Simulation summary

| formula | system | method | result |
|---|---|---|---|
| gaseous Mn(C17H23)2 (C17H23 has SMILES CC(C)(C)c1c[c-](C(C)(C)C)c2ccccc12) | from the P21/c polymorph, 4 formula units per primitive cell | rev-vdW-DF2 | dipole moment 1.60 D; mean bond length ⟨d(Mn–C)⟩ 2.390 angstrom |
| gaseous Co(MeCp)(C4H6) | name: (butadiene)(methylcyclopentadienyl)cobalt | ωB97M-V without VV10//ωB97X-D3(BJ) | dipole moment 1.03 D |
| gaseous WO(CH3O)2F2 | - | ωB97X-D3(BJ) | dipole moment 3.63 D |
| gaseous V(SiMe3)Cl3 | name: trichloro(trimethylsilyl)vanadium | ωB97M-V without VV10//ωB97X-D3(BJ) | dipole moment 2.39 D |
| gaseous VCpF | name: (cyclopentadienyl)fluorovanadium | ωB97M-V without VV10//ωB97X-D3(BJ) | dipole moment 2.75 D |
| gaseous Cu(CH3O)(dmap) | dmap: 1-dimethylamino-2-propoxide | ωB97X-D3(BJ) | dipole moment 5.45 D |
| gaseous WCl4F2 | - | ωB97X-D3(BJ) | dipole moment 0.01 D |
| gaseous Si(CH3)2(N(CH3)2)(Si(OH)3) | - | ωB97X-D3(BJ) | dipole moment 1.67 D |
| gaseous Zr(CH3N(CH3)NH)Cl3 | - | ωB97X-D3(BJ) | dipole moment 6.02 D |
| gaseous Ga(C4H10NO)(tBu)2 (C4H10NO has SMILES CNCCC[O-]) | from the crystal with space group Pbcn, 8 formula units per primitive cell | rev-vdW-DF2 | dipole moment 4.78 D; mean bond length ⟨d(Ga–O)⟩ 1.870 angstrom; mean bond length ⟨d(Ga–C)⟩ 2.022 angstrom; mean bond length ⟨d(Ga–N)⟩ 2.171 angstrom |
| gaseous Pt(CO)2(NCMe) | name: (acetonitrile)dicarbonylplatinum | ωB97M-V without VV10//ωB97X-D3(BJ) | dipole moment 2.34 D |
| gaseous Mo(SiH2ClNC(CH3)3)((CH3)3CN)Cl3 | - | ωB97X-D3(BJ) | dipole moment 4.31 D |
| gaseous BBr2NH2 | - | ωB97X-D3(BJ) | dipole moment 2.85 D |
| gaseous Hf2(C7H17N2O)2(OEt)6 (C7H17N2O has SMILES CN(C)CC([O-])CN(C)C) | from the crystal with space group P-1, 2 formula units per primitive cell, hypothetical packing copied from the Ti analogue, an ordered model of a disordered crystal | rev-vdW-DF2 | dipole moment 0.62 D; mean bond length ⟨d(Hf–O)⟩ 2.051 angstrom; mean bond length ⟨d(Hf–N)⟩ 2.502 angstrom; mean bridged Hf-Hf distance 3.540 angstrom |
| gaseous Nb(N(CH3)2)4(NH2NH) | - | ωB97X-D3(BJ) | dipole moment 2.14 D |
| gaseous Ru(OH)2Cl2 | - | ωB97X-D3(BJ) | dipole moment 1.46 D |
| gaseous TiH2Cl2 | - | ωB97X-D3(BJ) | dipole moment 0.38 D |
| gaseous Zr(NH2)Cl3 | - | ωB97X-D3(BJ) | dipole moment 2.92 D |
| gaseous InCl2F | - | ωB97X-D3(BJ) | dipole moment 0.97 D |
| gaseous Fe(C6H6O)(CO)3 (C6H6O has SMILES C=c1ccoc1=C) | from the P2/c polymorph, 4 formula units per primitive cell | rev-vdW-DF2 | dipole moment 3.38 D; smallest harmonic vibrational wavenumber ν̃_min 48 cm⁻¹; mean bond length ⟨d(Fe–C)⟩ 1.960 angstrom |
| gaseous Mg(C14H29N2Si)2 (C14H29N2Si has SMILES C[Si](C)(CN1CCCCC1)[N-]C1CCCCC1) | from the P2/c polymorph, 4 formula units per primitive cell | rev-vdW-DF2 | dipole moment 3.86 D; mean bond length ⟨d(Mg–N)⟩ 2.123 angstrom |
| gaseous PtH(CH3O)(acac)2 | acac: acetylacetonate | ωB97X-D3(BJ) | dipole moment 3.57 D |
| gaseous Al(N(CH3)2)2(CH3S) | - | ωB97X-D3(BJ) | dipole moment 1.88 D |
| gaseous C12H36AsClN2Si4 (SMILES C[Si](C)(C)N([As](Cl)N([Si](C)(C)C)[Si](C)(C)C)[Si](C)(C)C) | from the crystal with space group Pbca, 8 formula units per primitive cell | rev-vdW-DF2 | dipole moment 2.48 D; mean bond length ⟨d(As–Cl)⟩ 2.297 angstrom; mean bond length ⟨d(As–N)⟩ 1.886 angstrom; mean bond length ⟨d(Si–N)⟩ 1.780 angstrom; mean bond length ⟨d(Si–C)⟩ 1.883 angstrom |